{"compound": "V_O–H pair near the Al2O3/GaN(0001) heterointerface", "system": "2.7 Å from the Ga-face GaN (0001) interface (interface 1) into the amorphous Al2O3", "method": "hybrid DFT (HSE06)", "remark": "one site in one model; this method missed its lab check", "Fermi contact coupling of 27Al at the atom carrying the most spin, charge state 0 [MHz]": 1043.2}